Calculated properties

[r2SCAN+U] tetragonal Ca1 Fe2 O11 Re2 Sr3 (No. 123): energy of formation = -2.40 eV per atom
[DFT (r2SCAN)] Ti5Si2O (Pnma): density = 4.63 g/cm³, energy above competing phases = 48 meV/atom, cohesive energy = 5.67 eV/atom, states at Fermi level = 0.46 per eV per atom
[DFT (r2SCAN)] YPtAs (P63/mmc): shear modulus = 43 GPa, Young's modulus = 114 GPa
[r2SCAN+U] Cu8NiTa10F60 (Im-3m): computed least direct gap = 2.69 eV
[DD-RSH-CAM with spin-orbit coupling] monoclinic Ga2O3 (gallium sesquioxide) (No. 12): computed excess of the least direct gap over the band gap by DD-RSH-CAM = 0.00 eV
[r2SCAN+rVV10] orthorhombic La1 O5 Sc1 Sn1 (No. 62): energy of formation = -3.03 eV per atom
[DFT (r2SCAN)] cubic Co1 Fe1 Sb1(311) slab (No. 216): surface energy = 1.49 J/m²
[DFT (r2SCAN)] monoclinic Gd3 Ni2 Pb1 (No. 11): net moment = 3.74 μB per atom
[r2SCAN+U] triclinic Cr1 Fe2 Lu1 O6 (No. 1): volume = 10.6 Å³ per atom
[r2SCAN+rVV10] ZnGa2Te4 (I-42m): density = 5.67 g/cm³, energy above competing phases = 7 meV/atom, cohesive energy = 2.98 eV/atom [lab value: ZnGa2Te4 (tetragonal): density = 5.57 g/cm³]
[r2SCAN+rVV10] rhombohedral Ge1 Te1 Tl1 (No. 166): net moment = 0.00 μB per atom
[DFT (r2SCAN)] hexagonal Al1 B2 Fe1 Re4 (No. 187): volume = 12.6 Å³ per atom
[DFT (r2SCAN)] orthorhombic Al4 Ge1 Hf1 Sb1 (No. 25): net moment = 0.00 μB per atom
[r2SCAN+rVV10] triclinic Ge1 S7 Sb2 (No. 2): net moment = 0.00 μB per atom
[DFT (r2SCAN)] monoclinic Cu1 Mg1 Mo2 N3 (No. 6): volume = 10.2 Å³ per atom
[PBEsol+DMFT at 600 K with a fixed double counting, paramagnetic] Ti3VFe4Sb4 (Pm): paramagnet's gap by DMFT = 0.0 eV, mass enhancement by DMFT = 2.48, electronic heat capacity coefficient γ by DMFT, per formula unit = 96.6 mJ/(mol K²), largest instantaneous local moment along one axis by DMFT = 2.49 μB, paramagnet's largest lasting local moment along one axis by DMFT = 1.57 μB
[r2SCAN+U] monoclinic CuCo2O4 (copper cobaltite) (No. 14): net moment = 0.00 μB per atom
[r2SCAN+rVV10] Cr2Te2S (Pbcn), (100) surface: work function = 4.93 eV
[r2SCAN+U] tetragonal Mg5 Mo2 O8 (No. 139): volume = 10.4 Å³ per atom
[r2SCAN+DMFT at 600 K with a fixed double counting, paramagnetic] rhombohedral Co6 Pd3 Se8 (No. 166), double counting: fixed, bands: r2scan, kelvin: 600: paramagnet's gap by DMFT = 0.0 eV, paramagnet's largest lasting local moment along one axis by DMFT = 0.35 μB, largest instantaneous local moment along one axis by DMFT = 1.56 μB
[r2SCAN+rVV10] trigonal Mo1 Ni2 Se5 (No. 156): density = 6.67 g/cm³, energy above competing phases = 45 meV/atom, cohesive energy = 4.13 eV/atom, states at Fermi level = 0.36 per eV per atom
[DFT (r2SCAN)] monoclinic B29 Ba5 O4 (No. 5): shear modulus = 131 GPa, Young's modulus = 303 GPa
[PBEsol+DMFT at 600 K with a fixed double counting] cubic Be1 Mn1 (No. 221): magnetic ions' share of the states at the poorer edge of the gap by DMFT, taken as 0 if there is no gap or a wide band sets it = 0.00 %, mean lasting moment of the Mn atoms by DMFT = 2.25 μB
[r2SCAN+rVV10] GeSi2Se6 (P21/c): energy of formation = -0.43 eV per atom
[r2SCAN+rVV10] Bi2Po2Te (R3m): bulk modulus = 32 GPa
[DFT (r2SCAN)] tetragonal Mo3 Sn2 Ti1 (No. 131): energy of formation = 0.06 eV per atom
[DFT (r2SCAN)] WMn2B4 (Imm2): volume = 8.9 Å³ per atom
[DFT (r2SCAN)] tetragonal La3 Mn1 N5(111) slab (No. 140): work function = 2.75 eV
[DFT (r2SCAN)] trigonal Cr3 Tb1 Te3 (No. 164): energy of formation = -0.36 eV per atom
[r2SCAN+D4] monoclinic I1 La4 O4 Sb1 (No. 10): density = 6.35 g/cm³, energy above competing phases = 122 meV/atom
[DFT (r2SCAN)] triclinic Al1 Mo3 O6 (No. 2): net moment = 0.00 μB per atom
[DD-RSH-CAM] hexagonal AlPO4 (aluminium orthophosphate) (No. 187): computed excess of the least direct gap over the band gap by DD-RSH-CAM = 1.02 eV